DFT results

r²SCAN+rVV10 gives YCdScTe4 (Imma, No. 74) a total magnetic moment per atom of 0.00 Bohr magnetons per atom.
DFT-r2SCAN predicts that Mn2Co3Ge (Cmmm, No. 65) has a shear modulus G of 106 GPa and a Young's modulus of elasticity of 266 GPa.
DFT-r2SCAN gives Ni4Ga3Ge (Im-3m, No. 229) an incompressibility of 166 GPa.
DFT-r2SCAN predicts that Na2Sn(PO4)2 (P-3, No. 147) has an incompressibility of 64 GPa.
DFT (LDA) gives a (1-10) slab of MgHf15C8N8 (P1, No. 1) a surface formation energy of 1.93 J/m2.
DFT-r2SCAN gives ScZr2NbN4 (P63/mmc, No. 194) a formation energy of -1.81 eV per atom.
DFT-r2SCAN predicts that HfTi5N6 (C2/m, No. 12) has a D_calc of 7.03 g/cm3, a formation energy with respect to competing phases of 21 meV atom⁻¹, an energy of cohesion of 6.79 eV per atom and an electronic density of states at the Fermi level N(EF) of 0.41 per eV per atom.
DFT-r2SCAN gives the (110) surface of Y3Pd (Pnma) a work function φ of 3.35 eV.
r²SCAN+rVV10 predicts that Cu2CdSiS4 (Pnma, No. 62) has an incompressibility of 71 GPa.
DFT-r2SCAN gives K2(NO2)(NO3) (Pmc21, No. 26) a shear modulus G of 6 GPa and a Young's modulus of elasticity of 17 GPa.
DFT-r2SCAN gives LuCuSe2 (C2/m) a high-frequency dielectric constant ε∞ (r2SCAN) of 8.25.
r²SCAN+rVV10 predicts that CaPbCdF6 (P3m1) has a formation energy of -3.11 eV per atom.